Lu₂MnSi₄ (space group Amm2, no. 38) / r²SCAN / formation energy per atom: -0.49 eV atom⁻¹